Relaxed structures from a DFT study of interstitial H near the interface of amorphous Al2O3 on amorphous SiO2

They can include metastable forms and reference structures, such as a clean host or a free molecule. Learned potentials proposed many of the starting structures, and made any amorphous part.

A periodic cell (Al52HO148Si35, net moment 1 μB), relaxed in r2SCAN:
236
Lattice="11 0 0 0 11 0 0 0 24.3453" pbc="T T T"
Al 2.433 8.414 0.046
Al 2.542 2.906 0.136
Al 5.371 0.968 0.152
O 2.908 6.307 0.189
Si 7.172 7.383 0.231
O 4.246 8.643 0.328
O 1.1 1.94 0.399
Si 8.945 5.123 0.428
O 4.1 2.141 0.521
Al 6.044 4.784 0.585
O 2.486 10.258 0.639
Al 0.991 0.193 0.773
Al 10.562 2.785 0.871
O 9.457 1.538 1.185
O 7.696 4.32 1.154
O 6.125 6.512 1.176
Al 9.889 7.735 1.229
O 8.136 8.297 1.215
O 9.579 6.016 1.668
O 1.909 7.974 1.689
Al 3.959 9.889 1.673
O 5.173 0.168 1.754
O 2.672 3.718 1.756
Al 2.419 6.288 1.92
O 5.472 4.083 2.075
Al 4.196 2.939 2.19
O 10.949 3.535 2.429
O 0.683 10.845 2.513
Al 8.531 1.262 2.577
O 10.562 8.507 2.592
O 5.783 8.506 2.804
Al 7.431 9.09 2.782
O 7.529 10.827 2.783
Al 5.468 6.79 2.908
Al 1.31 9.164 2.883
Al 7.15 4.094 3.014
Al 10.337 5.128 3.027
O 1.225 5.536 2.976
O 7.109 2.258 3.125
Al 1.563 3.686 3.19
O 3.724 6.436 3.166
O 3.116 9.809 3.216
Al 5.945 0.849 3.274
O 4.438 1.981 3.642
O 8.773 4.362 3.732
Al 0.352 0.856 3.923
O 1.668 2.007 3.917
O 6.382 5.604 3.923
O 9.637 1.349 3.966
O 8.402 8.331 4.021
Al 10.223 7.966 4.314
O 2.835 4.066 4.406
O 10.186 6.235 4.372
O 0.999 8.521 4.512
Al 3.897 10.222 4.733
O 5.568 10.792 4.668
Al 3.031 5.765 4.75
Al 3.172 2.333 4.996
Al 9.422 2.311 5.441
Al 9.13 5.163 5.389
O 0.286 10.859 5.44
O 3.039 0.52 5.607
O 10.87 3.258 5.554
Al 7.866 8.201 5.721
O 3.561 8.754 5.675
Al 6.207 5.957 5.753
O 6.084 7.788 5.801
O 4.377 5.791 5.853
Al 1.875 8.294 5.98
O 7.992 10.008 6.047
O 8.405 3.6 6.129
O 8 6.382 6.065
O 1.926 6.538 6.07
O 9.844 8.34 6.156
Al 6.52 10.974 6.209
Al 9.717 10.32 6.421
Al 1.633 0.119 6.563
O 6.565 1.619 6.577
O 9.519 1.121 6.725
O 3.446 3.003 6.699
O 10.253 5.46 6.802
O 6.041 4.526 6.942
Al 4.801 8.371 6.9
Al 7.067 3.134 7.139
Al 10.793 3.863 7.183
O 5.624 9.907 7.227
Al 4.287 4.586 7.264
O 1.649 9.491 7.346
Al 9.719 6.937 7.617
O 1.287 1.376 7.731
O 1.387 4.188 7.79
Al 1.699 5.905 7.754
O 10.081 10.367 8.208
Al 10.546 1.143 8.287
Al 2.456 2.815 8.263
O 3.396 5.876 8.315
O 0.405 6.992 8.438
O 8.564 8.142 8.442
O 10.018 2.872 8.499
O 3.965 8.78 8.516
O 8.672 5.744 8.799
O 7.205 3.196 8.968
O 4.17 3.652 8.981
Al 2.396 9.377 8.998
Al 5.603 9.704 8.985
Al 7.354 7.019 9.193
Al 8.762 9.708 9.187
O 7.238 10.586 9.222
H 9.115 5.572 9.645
O 4.952 0.232 9.689
Al 8.813 3.073 9.758
Al 5.719 3.715 9.841
O 6.114 8.212 9.879
O 1.881 2.719 9.969
O 2.394 10.836 9.991
Al 3.619 5.406 10.118
O 10.859 0.923 10.188
O 1.688 5.471 10.233
Al 0.645 6.913 10.204
O 1.846 8.242 10.32
Al 6.568 0.773 10.417
O 5.525 5.361 10.379
O 8.377 1.492 10.634
Al 1.573 1.225 10.835
O 9.226 9.959 10.845
O 9.637 4.101 10.909
O 7.674 6.759 11.016
O 5.887 2.474 11.132
O 10.225 7.291 11.061
Al 3.973 10.831 11.102
Si 9.604 0.458 11.155
O 3.927 6.899 11.164
Al 1.485 3.959 11.294
Al 5.79 7.06 11.275
O 3.277 4.154 11.71
Si 2.861 8.018 11.652
O 3.635 9.353 11.937
O 5.84 10.959 11.879
Si 8.937 7.131 12.006
O 3.054 1.007 12.064
O 0.856 2.337 12.207
O 7.533 4.019 12.322
Si 9.115 4.35 12.44
O 0.83 4.932 12.625
O 9.939 0.734 12.697
Si 6.368 3.002 12.654
O 1.896 7.395 12.774
O 5.958 7.713 12.894
O 9.205 5.849 12.968
O 8.513 8.304 13.036
Si 10.69 2.041 13.332
Si 3.63 4.048 13.31
O 5.237 3.871 13.399
Si 6.077 0.253 13.459
O 6.854 1.698 13.484
O 9.708 3.291 13.48
Si 1.556 5.996 13.569
Si 3.199 1.125 13.7
Si 7.072 8.418 13.808
O 3.034 2.703 14.023
O 4.635 0.536 14.132
O 2.992 5.336 14.058
O 6.842 10.023 14.113
O 2.105 0.215 14.449
O 0.072 1.685 14.847
O 0.594 6.424 14.769
O 7.149 7.756 15.282
Si 1.03 0.625 15.595
Si 10.941 6.532 16.223
O 0.245 10.353 16.155
O 9.764 5.443 16.47
O 10.301 8 16.478
O 1.792 1.335 16.803
Si 6.889 7.863 16.867
O 5.399 7.318 17.197
O 1.127 6.292 17.282
Si 10.681 9.344 17.287
O 7.098 9.439 17.327
O 8.154 1.208 17.635
O 7.784 6.747 17.626
O 1.715 3.757 17.668
Si 8.828 5.534 17.8
O 3.208 8.338 17.908
O 8.178 4.032 18
Si 1.863 2.229 18.126
O 9.454 10.006 18.079
Si 7.968 10.607 18.103
Si 1.868 5.253 18.248
O 3.426 5.704 18.24
Si 4.228 7.125 18.264
O 0.72 8.986 18.455
Si 8.01 2.535 18.631
O 3.301 1.994 18.836
O 9.762 6.065 19.02
Si 2.216 8.992 18.998
O 0.747 1.732 19.216
O 6.527 2.297 19.275
O 2.637 10.507 19.264
O 7.29 10.772 19.577
O 1.14 5.241 19.707
O 4.744 7.261 19.813
Si 3.337 0.788 19.924
O 9.063 2.443 19.884
Si 6.346 0.954 20.189
O 4.838 0.42 20.255
Si 10.702 5.74 20.3
O 2.364 8.096 20.341
Si 0.804 1.391 20.82
Si 3.705 7.511 21.045
O 9.772 4.704 21.112
O 2.393 1.232 21.189
O 10.992 0.084 21.283
Si 9.594 3.137 21.266
O 0.027 6.852 21.389
O 0.079 2.585 21.624
O 6.667 1.315 21.697
O 3.426 6.187 21.913
O 4.35 8.63 22.014
O 9.943 8.971 22.187
O 8.564 2.857 22.476
Si 0.056 7.869 22.63
Si 10.157 10.516 22.572
O 8.737 0.249 22.781
Si 7.745 1.514 22.868
O 1.566 8.366 22.923
O 2.542 4.044 23.222
Si 3.475 5.346 23.294
Si 5.103 9.116 23.328
O 5.19 10.686 23.38
O 6.511 8.314 23.473
O 5.006 4.891 23.599
O 8.061 6.197 23.878
O 10.931 10.53 23.971
O 10.559 7.323 24.069
O 6.894 1.725 24.22
O 10.069 4.155 24.241

A periodic cell (Al52HO148Si35, net moment 1 μB), relaxed in r2SCAN:
236
Lattice="11 0 0 0 11 0 0 0 24.3453" pbc="T T T"
Al 2.387 8.435 0.036
Al 5.362 0.984 0.132
Al 2.515 2.885 0.104
O 2.864 6.341 0.168
Si 7.158 7.424 0.234
O 1.051 1.941 0.347
O 4.198 8.7 0.348
Si 8.914 5.156 0.401
O 4.092 2.151 0.499
Al 6.005 4.817 0.571
O 2.397 10.304 0.584
Al 0.881 0.205 0.757
Al 10.527 2.806 0.831
O 7.659 4.348 1.117
O 9.453 1.533 1.171
O 6.101 6.544 1.159
Al 9.876 7.762 1.241
O 8.119 8.319 1.236
O 9.552 6.039 1.641
Al 3.84 9.998 1.615
O 5.152 0.167 1.727
O 2.641 3.702 1.707
O 1.881 8.015 1.695
Al 2.391 6.327 1.897
O 5.443 4.116 2.067
Al 4.169 2.961 2.174
O 10.921 3.541 2.389
O 0.62 10.855 2.504
Al 8.509 1.282 2.56
O 10.538 8.515 2.622
Al 7.429 9.102 2.819
O 7.508 10.844 2.78
O 1.206 5.529 2.914
Al 5.464 6.781 2.888
O 5.819 8.469 2.928
Al 1.266 9.184 2.917
Al 7.135 4.107 2.987
Al 10.335 5.153 2.982
O 7.08 2.275 3.083
Al 1.541 3.682 3.136
O 3.724 6.428 3.112
Al 5.928 0.853 3.248
O 3.066 9.878 3.183
O 4.424 1.967 3.604
O 8.765 4.388 3.669
Al 0.311 0.89 3.9
O 1.652 2.008 3.863
O 6.366 5.615 3.931
O 9.599 1.396 3.96
O 8.388 8.392 4.086
O 2.875 4.031 4.308
O 10.161 6.271 4.315
Al 10.211 8.002 4.359
O 0.969 8.603 4.577
Al 3.079 5.717 4.676
Al 3.85 10.291 4.695
O 5.542 10.826 4.671
Al 3.158 2.338 4.954
Al 9.098 5.203 5.317
Al 9.44 2.377 5.427
O 10.931 3.275 5.481
O 0.213 10.962 5.454
O 2.996 0.576 5.59
O 3.554 8.807 5.612
O 4.387 5.719 5.83
Al 6.205 5.951 5.765
O 1.906 6.439 5.821
Al 7.865 8.234 5.792
O 8.362 3.643 6.028
O 7.986 6.4 6.016
Al 1.889 8.269 6.044
O 7.956 10.058 6.103
Al 6.477 0.038 6.222
O 6.086 7.736 6.171
O 9.8 8.348 6.197
Al 9.679 10.439 6.439
Al 1.578 0.22 6.565
O 6.487 1.683 6.603
O 3.426 3.031 6.688
O 10.242 5.47 6.703
O 9.442 1.246 6.766
Al 4.694 8.523 6.904
O 6.086 4.591 7.03
Al 7.108 3.161 7.134
Al 10.984 3.966 7.06
Al 4.321 4.553 7.266
O 1.68 9.643 7.337
O 5.579 9.999 7.26
Al 1.891 6.186 7.614
Al 9.735 6.891 7.59
O 1.236 1.518 7.707
O 1.496 4.377 7.848
O 10.089 10.482 8.188
Al 10.473 1.318 8.337
Al 2.466 2.837 8.263
O 10.13 3.125 8.399
O 3.494 5.82 8.391
O 0.347 6.887 8.471
O 8.711 8.104 8.525
O 4.022 8.757 8.571
O 8.66 5.676 8.767
O 7.374 3.25 8.945
O 4.269 3.599 9.007
Al 2.396 9.322 8.951
Al 5.677 9.606 9.004
Al 8.898 9.703 9.212
O 7.288 10.384 9.329
Al 8.966 4.039 9.36
H 1.285 4.863 9.351
Al 7.715 6.988 9.443
O 5.022 0.115 9.734
O 6.2 7.909 9.675
Al 5.872 3.595 9.832
O 1.914 2.701 9.979
O 2.38 10.777 9.98
Al 3.843 5.243 10.119
O 10.795 1.019 10.187
O 1.451 5.299 10.239
Al 0.553 6.911 10.212
O 1.873 8.117 10.269
O 5.672 5.244 10.408
Al 6.632 0.615 10.536
Al 1.55 1.167 10.799
O 9.489 9.841 10.825
O 8.256 1.202 10.946
O 9.748 4.137 10.919
O 5.902 2.378 11.125
O 3.981 6.783 11.107
Al 3.978 10.763 11.1
Si 9.613 0.384 11.211
O 7.761 6.72 11.18
Al 5.85 6.956 11.253
O 10.286 7.268 11.257
Al 1.483 3.831 11.414
Si 2.903 7.907 11.586
O 3.295 4.165 11.683
O 3.665 9.243 11.86
O 5.778 10.87 11.96
O 3.059 0.935 12.058
O 0.907 2.269 12.229
Si 9.018 7.055 12.202
O 7.565 3.964 12.265
Si 9.147 4.263 12.417
Si 6.42 2.93 12.619
O 10.129 0.562 12.735
O 0.906 4.843 12.729
O 1.957 7.291 12.723
O 5.978 7.728 12.829
O 9.245 5.722 13.088
O 8.546 8.236 13.188
Si 10.728 1.941 13.347
O 5.294 3.844 13.34
Si 3.697 4.026 13.29
O 9.695 3.148 13.418
Si 6.054 0.215 13.517
O 6.831 1.656 13.528
Si 1.638 5.948 13.61
Si 3.203 1.09 13.69
Si 7.046 8.388 13.837
O 3.074 2.683 13.972
O 3.095 5.314 14.069
O 4.614 0.495 14.195
O 6.84 9.988 14.164
O 2.088 0.201 14.434
O 0.698 6.43 14.807
O 0.1 1.702 14.889
O 7.033 7.691 15.292
Si 1.047 0.613 15.608
Si 10.983 6.518 16.237
O 0.243 10.355 16.171
O 9.803 5.426 16.459
O 10.33 7.983 16.466
O 1.852 1.304 16.8
Si 6.862 7.815 16.886
O 1.135 6.274 17.331
O 5.395 7.245 17.255
Si 10.678 9.33 17.284
O 7.077 9.394 17.336
O 8.15 1.169 17.616
O 7.803 6.713 17.604
O 1.695 3.725 17.677
Si 8.851 5.505 17.781
O 3.188 8.275 17.905
O 8.205 3.998 17.97
Si 1.87 2.197 18.126
O 9.434 9.963 18.071
Si 7.952 10.572 18.098
Si 1.857 5.21 18.286
O 3.418 5.65 18.303
Si 4.209 7.076 18.302
O 0.711 8.986 18.459
Si 8.014 2.504 18.603
O 3.298 1.994 18.865
O 9.766 6.04 19.015
Si 2.213 8.973 18.981
O 0.744 1.663 19.189
O 6.524 2.28 19.236
O 2.673 10.483 19.21
O 7.282 10.76 19.574
O 1.117 5.182 19.737
O 4.721 7.26 19.845
Si 3.336 0.758 19.917
O 9.057 2.406 19.866
Si 6.339 0.952 20.17
O 4.838 0.403 20.254
Si 10.68 5.702 20.311
O 2.338 8.106 20.343
Si 0.791 1.357 20.801
O 9.716 4.677 21.101
Si 3.668 7.515 21.06
O 2.372 1.157 21.182
Si 9.601 3.102 21.242
O 10.926 0.095 21.29
O 0.018 6.795 21.416
O 0.113 2.603 21.564
O 6.648 1.358 21.672
O 3.369 6.182 21.902
O 4.313 8.62 22.044
O 9.924 8.935 22.133
O 8.625 2.771 22.481
Si 0.039 7.856 22.62
Si 10.091 10.476 22.552
O 8.643 0.155 22.755
Si 7.729 1.476 22.85
O 1.543 8.376 22.9
O 2.505 4.048 23.212
Si 3.426 5.356 23.287
Si 5.063 9.146 23.341
O 5.136 10.719 23.351
O 6.483 8.371 23.5
O 4.962 4.916 23.593
O 8.039 6.245 23.861
O 10.837 10.493 23.968
O 10.549 7.359 24.078
O 6.895 1.712 24.207
O 10.029 4.181 24.211

A periodic cell (Al52HO148Si35, charge -1), relaxed in r2SCAN:
236
Lattice="11 0 0 0 11 0 0 0 24.3453" pbc="T T T"
Al 1.852 9.256 0.008
Al 5.351 1.118 0.063
Al 2.435 2.908 0.059
Si 6.987 7.56 0.232
O 3.802 9.057 0.224
O 0.868 2.109 0.258
O 2.975 6.192 0.334
O 4.087 2.282 0.41
Si 8.721 5.281 0.376
Al 5.825 4.936 0.606
O 2.219 10.865 0.797
Al 10.433 2.971 0.851
Al 0.489 0.557 1.123
O 7.492 4.485 1.125
O 5.913 6.675 1.124
Al 9.801 7.843 1.191
O 8.034 8.406 1.196
O 9.69 1.467 1.373
O 9.403 6.13 1.611
O 1.709 8.329 1.554
Al 3.697 10.27 1.597
O 5.11 0.327 1.677
O 2.535 3.609 1.697
Al 2.281 6.651 1.847
Al 4.095 2.978 2.13
O 5.304 4.204 2.099
O 10.803 3.657 2.429
O 10.438 8.634 2.571
Al 8.512 1.3 2.664
O 1.092 5.684 2.723
O 7.45 10.908 2.718
O 0.464 0.073 2.833
Al 5.314 6.971 2.845
Al 7.392 9.173 2.809
Al 10.22 5.269 2.938
O 5.753 8.631 2.862
Al 1.165 9.419 2.934
O 7.051 2.36 2.956
Al 7.024 4.218 2.975
Al 1.498 3.858 3.086
Al 5.901 0.959 3.211
O 3.568 6.7 3.159
O 3.021 10.002 3.179
O 4.368 2.053 3.606
O 8.63 4.466 3.735
O 6.314 5.824 3.783
O 1.606 2.196 3.873
O 8.356 8.449 4.07
O 9.336 1.292 4.189
Al 0.157 1.263 4.322
O 2.755 4.25 4.323
O 10.1 6.329 4.286
Al 10.176 8.059 4.296
O 0.956 8.591 4.483
Al 3.079 5.901 4.74
Al 3.842 10.418 4.662
O 5.55 10.94 4.663
Al 3.064 2.464 4.946
Al 9.056 5.22 5.354
O 2.945 0.632 5.574
O 10.78 2.705 5.561
Al 6.207 6.085 5.591
O 3.555 8.905 5.554
O 0.227 10.924 5.6
Al 8.99 2.094 5.76
O 4.415 5.893 5.816
Al 7.92 8.259 5.792
Al 1.878 8.38 5.929
O 8 6.459 6.035
O 1.999 6.641 6.048
O 6.126 7.871 6.021
Al 6.607 0.064 6.151
O 7.119 1.73 6.2
O 9.886 8.343 6.166
O 8.035 10.023 6.16
O 8.626 3.718 6.387
O 6.208 4.546 6.43
Al 1.628 0.162 6.637
O 3.385 3.053 6.634
O 10.393 5.448 6.56
Al 9.776 10.316 6.601
Al 4.754 8.625 6.788
Al 10.763 3.769 6.949
O 9.434 1.042 7.091
Al 4.513 4.409 7.118
Al 7.041 3.229 7.247
O 5.62 10.113 7.228
O 1.753 9.503 7.342
Al 9.911 6.856 7.539
O 1.351 4.184 7.601
Al 1.859 5.833 7.668
O 1.312 1.353 7.843
O 5.428 3.157 8.17
Al 2.303 2.857 8.306
O 3.543 5.584 8.268
O 10.292 10.275 8.333
O 0.548 6.913 8.369
O 4.052 8.704 8.448
Al 10.57 1.19 8.5
O 10.277 2.994 8.492
O 8.819 8.059 8.48
O 8.963 5.662 8.759
O 7.661 3.334 9.037
Al 2.471 9.34 8.996
Al 5.755 9.526 8.953
H 3.562 3.53 9.298
Al 8.994 9.605 9.296
O 7.364 10.294 9.334
Al 9.219 4.017 9.404
Al 7.85 6.903 9.354
O 6.277 7.775 9.518
Al 6.049 3.529 9.741
O 5.068 10.972 9.732
O 1.67 2.651 10.018
O 2.435 10.786 10.015
Al 3.596 5.133 10.111
Al 0.681 6.816 10.149
O 1.681 5.369 10.236
O 10.798 0.866 10.341
O 5.53 5.094 10.316
O 1.91 8.137 10.254
Al 6.659 0.526 10.533
Al 1.552 1.148 10.906
O 5.941 2.301 11.04
O 9.983 4.054 10.996
O 3.984 6.736 11.02
O 9.464 9.717 10.955
O 8.257 1.07 11.062
O 7.785 6.559 11.075
Al 5.833 6.802 11.082
O 10.315 7.131 11.133
Al 4.011 10.729 11.12
Al 1.334 3.884 11.328
Si 9.609 0.257 11.353
Si 2.943 7.861 11.559
O 3.207 4.032 11.711
O 3.699 9.196 11.852
O 5.759 10.85 11.961
O 3.085 0.88 12.12
O 7.647 3.852 12.149
Si 9.046 6.946 12.095
O 0.916 2.229 12.335
Si 9.214 4.179 12.431
Si 6.445 2.876 12.531
O 5.998 7.665 12.63
O 0.865 4.839 12.75
O 2.014 7.263 12.719
O 10.126 0.49 12.876
O 9.242 5.658 13.054
O 8.549 8.121 13.086
O 5.322 3.821 13.223
Si 3.704 3.95 13.259
Si 10.743 1.896 13.421
Si 6.077 0.163 13.508
O 6.811 1.627 13.511
O 9.676 3.083 13.492
Si 1.673 5.915 13.586
Si 3.258 1.037 13.748
Si 7.033 8.297 13.68
O 3.188 2.62 14.061
O 3.113 5.247 14.052
O 6.889 9.9 14.059
O 4.653 0.383 14.242
O 2.133 0.186 14.526
O 0.767 6.45 14.803
O 0.139 1.721 14.973
O 6.905 7.564 15.126
Si 1.071 0.615 15.666
Si 0.038 6.498 16.217
O 0.227 10.351 16.157
O 9.86 5.391 16.4
O 10.394 7.956 16.52
Si 6.847 7.759 16.719
O 1.837 1.261 16.916
O 7.163 9.35 17.041
O 1.169 6.239 17.326
O 5.403 7.285 17.274
Si 10.705 9.337 17.291
O 7.803 6.659 17.426
O 8.15 1.141 17.549
Si 8.847 5.463 17.672
O 1.728 3.702 17.83
O 8.171 3.964 17.866
Si 7.929 10.51 17.915
O 3.221 8.354 17.951
O 9.421 9.934 18.053
Si 1.92 2.162 18.23
Si 1.887 5.23 18.333
O 3.44 5.692 18.324
Si 4.225 7.128 18.336
Si 8.088 2.475 18.546
O 0.769 9.143 18.478
O 3.379 1.96 18.908
O 9.717 6.006 18.938
Si 2.25 9.03 19.05
O 0.848 1.599 19.337
O 7.074 10.574 19.287
O 6.717 2.206 19.397
O 2.804 10.473 19.473
O 9.263 2.48 19.684
O 1.116 5.307 19.768
O 4.708 7.282 19.889
Si 3.433 0.826 20.068
Si 6.477 0.788 20.173
Si 10.641 5.794 20.254
O 2.283 8.047 20.331
O 4.931 0.585 20.492
Si 0.903 1.405 20.961
Si 9.607 3.157 21.132
O 9.774 4.733 21.092
Si 3.631 7.555 21.094
O 2.497 1.339 21.315
O 10.819 7.005 21.281
O 0.25 0.073 21.595
O 7.187 0.687 21.594
O 0.049 2.597 21.62
O 3.334 6.279 22
O 4.23 8.78 21.952
O 8.419 2.875 22.182
O 9.813 9.11 22.305
Si 10.917 7.921 22.594
Si 7.869 1.487 22.8
Si 10.301 10.551 22.806
O 1.408 8.498 22.865
O 9.145 0.582 23.183
O 2.456 4.084 23.173
Si 3.404 5.375 23.346
Si 4.832 9.336 23.314
O 5.005 10.906 23.261
O 4.959 4.897 23.51
O 6.241 8.553 23.595
O 7.865 6.382 23.838
O 6.909 1.767 24.05
O 10.444 7.325 24.021
O 9.755 4.21 24.189
O 0.048 10.29 24.259

A periodic cell (Al52HO148Si35, charge -1), relaxed in r2SCAN:
236
Lattice="11 0 0 0 11 0 0 0 24.3453" pbc="T T T"
Al 5.343 0.972 0.148
Al 2.506 2.887 0.117
Al 2.385 8.431 0.057
O 2.848 6.334 0.175
Si 7.159 7.425 0.25
O 1.048 1.931 0.358
Si 8.903 5.147 0.406
O 4.201 8.677 0.355
O 4.081 2.15 0.509
Al 5.989 4.822 0.574
O 2.422 10.292 0.605
Al 0.909 0.192 0.777
Al 10.516 2.793 0.835
O 7.641 4.343 1.107
O 9.427 1.528 1.162
O 6.09 6.545 1.159
Al 9.874 7.752 1.279
O 8.118 8.312 1.259
O 9.548 6.025 1.642
O 5.143 0.153 1.737
O 2.625 3.707 1.712
O 1.875 8.01 1.71
Al 3.858 9.956 1.655
Al 2.374 6.315 1.912
O 5.425 4.119 2.062
Al 4.152 2.968 2.189
O 10.909 3.529 2.385
O 0.628 10.834 2.514
Al 8.491 1.278 2.56
O 10.546 8.496 2.659
Al 7.416 9.094 2.848
O 7.496 10.836 2.787
O 1.18 5.522 2.914
Al 5.437 6.775 2.897
O 5.796 8.469 2.915
Al 7.117 4.108 2.994
Al 10.316 5.135 2.995
Al 1.272 9.161 2.965
O 7.061 2.271 3.072
O 3.697 6.425 3.126
Al 1.52 3.675 3.151
O 3.075 9.835 3.217
Al 5.91 0.849 3.263
O 4.419 1.967 3.603
O 8.748 4.379 3.66
Al 0.299 0.884 3.9
O 9.587 1.392 3.948
O 1.643 1.998 3.858
O 6.36 5.616 3.911
O 8.382 8.378 4.099
O 2.849 4.032 4.309
O 10.152 6.253 4.323
Al 10.218 7.98 4.4
O 0.985 8.577 4.626
Al 3.033 5.719 4.715
Al 3.846 10.251 4.741
O 5.533 10.808 4.678
Al 3.161 2.333 4.96
Al 9.094 5.18 5.332
Al 9.42 2.374 5.423
O 10.89 3.307 5.437
O 0.201 10.954 5.438
O 2.984 0.559 5.574
O 3.558 8.787 5.691
O 4.394 5.695 5.788
Al 6.196 5.943 5.761
Al 7.872 8.213 5.815
O 1.891 6.437 5.887
O 8.334 3.628 6.015
O 7.968 6.383 5.982
Al 1.89 8.245 6.132
O 7.967 10.046 6.094
Al 6.492 0.028 6.22
O 6.086 7.726 6.208
O 9.802 8.329 6.215
Al 9.681 10.436 6.452
Al 1.562 0.24 6.554
O 6.508 1.673 6.576
O 3.482 2.987 6.653
O 10.216 5.452 6.718
O 9.451 1.243 6.755
Al 0.008 3.961 7.045
O 6.089 4.588 7.011
Al 4.716 8.521 6.976
Al 7.092 3.156 7.142
Al 4.329 4.537 7.249
O 1.641 9.692 7.347
O 5.614 10.002 7.277
Al 9.749 6.858 7.648
O 1.226 1.54 7.681
O 1.556 4.324 7.717
Al 1.893 6.088 7.719
H 2.335 7.705 7.699
O 10.084 10.495 8.197
Al 10.482 1.334 8.335
Al 2.493 2.862 8.251
O 3.588 5.833 8.326
O 10.109 3.132 8.377
O 0.335 6.824 8.503
O 8.721 8.112 8.538
O 4.047 8.844 8.629
O 8.617 5.68 8.746
O 7.331 3.261 8.956
O 4.245 3.565 8.964
Al 2.386 9.353 8.959
Al 5.697 9.659 9.032
Al 8.912 9.708 9.237
Al 8.942 4.045 9.34
Al 7.702 7.001 9.438
O 7.313 10.419 9.35
O 5.049 0.184 9.738
O 6.211 7.945 9.678
Al 5.801 3.63 9.84
O 1.916 2.728 9.948
O 2.397 10.832 9.976
Al 3.701 5.347 10.118
O 10.809 1.042 10.18
Al 0.664 6.829 10.232
O 1.792 5.449 10.261
O 1.862 8.189 10.296
O 5.605 5.278 10.402
Al 6.655 0.671 10.545
Al 1.564 1.227 10.797
O 9.504 9.867 10.848
O 9.72 4.165 10.898
O 8.282 1.24 10.966
O 5.909 2.419 11.148
O 3.995 6.867 11.13
Al 3.979 10.812 11.083
Si 9.638 0.414 11.214
O 7.773 6.729 11.169
Al 5.839 6.968 11.245
O 10.329 7.235 11.215
Al 1.545 3.944 11.303
Si 2.901 7.975 11.604
O 3.341 4.113 11.722
O 3.659 9.315 11.887
O 5.811 10.89 11.954
O 3.08 0.974 12.072
O 0.939 2.347 12.199
Si 9.057 7.063 12.163
O 7.565 3.999 12.309
Si 9.152 4.288 12.407
Si 6.421 2.959 12.645
O 10.186 0.605 12.727
O 0.9 4.907 12.652
O 1.993 7.357 12.778
O 6.008 7.747 12.823
O 9.262 5.746 13.08
O 8.586 8.246 13.161
Si 10.78 2 13.313
Si 3.696 4.005 13.317
O 9.719 3.181 13.409
O 5.299 3.844 13.408
Si 6.083 0.225 13.509
O 6.846 1.672 13.538
Si 1.64 5.969 13.575
Si 3.232 1.086 13.702
Si 7.089 8.403 13.811
O 3.094 2.666 14.038
O 3.066 5.297 14.077
O 4.642 0.478 14.199
O 6.886 10.002 14.153
O 2.121 0.189 14.453
O 0.685 6.412 14.789
O 0.153 1.748 14.861
O 7.067 7.709 15.279
Si 1.058 0.635 15.588
O 0.226 10.387 16.148
Si 10.983 6.527 16.213
O 10.336 7.998 16.446
O 9.801 5.441 16.47
O 1.834 1.306 16.817
Si 6.87 7.832 16.865
O 5.4 7.269 17.246
O 1.13 6.295 17.32
Si 10.682 9.349 17.257
O 7.079 9.412 17.323
O 8.154 1.187 17.616
O 7.801 6.732 17.607
O 1.694 3.744 17.678
Si 8.852 5.528 17.789
O 3.201 8.309 17.911
O 8.208 4.019 17.988
Si 1.866 2.215 18.126
O 9.438 9.975 18.057
Si 7.957 10.585 18.082
Si 1.854 5.234 18.273
O 3.415 5.675 18.286
Si 4.215 7.098 18.294
O 0.718 9.005 18.434
Si 8.018 2.518 18.607
O 3.297 2.009 18.861
O 9.761 6.069 19.027
Si 2.21 8.992 18.982
O 0.746 1.701 19.207
O 6.53 2.289 19.245
O 2.653 10.503 19.235
O 7.285 10.764 19.56
O 1.119 5.212 19.73
O 4.715 7.261 19.844
Si 3.335 0.78 19.919
O 9.061 2.409 19.869
O 4.838 0.411 20.236
Si 6.343 0.95 20.165
Si 10.682 5.719 20.316
O 2.335 8.115 20.34
Si 0.798 1.376 20.813
O 9.722 4.68 21.094
Si 3.661 7.515 21.062
O 2.383 1.196 21.189
O 10.959 0.091 21.287
Si 9.589 3.109 21.25
O 0.013 6.796 21.441
O 0.091 2.596 21.595
O 6.65 1.328 21.672
O 3.353 6.182 21.902
O 4.322 8.608 22.047
O 9.936 8.949 22.14
O 8.584 2.798 22.47
Si 0.041 7.865 22.642
Si 10.118 10.489 22.557
O 8.677 0.187 22.752
Si 7.724 1.479 22.854
O 1.551 8.374 22.912
O 2.499 4.043 23.215
Si 3.413 5.357 23.291
Si 5.061 9.138 23.353
O 5.121 10.711 23.357
O 6.49 8.379 23.514
O 4.952 4.923 23.588
O 8.042 6.251 23.868
O 10.868 10.505 23.967
O 10.547 7.387 24.103
O 6.878 1.697 24.203
O 10.015 4.169 24.21
